Computed values

## tetragonal As1 Ge1 Na1 Ni2 (P4/nmm, no. 129)
r2SCAN+rVV10 results
heat of formation: -0.32 eV atom⁻¹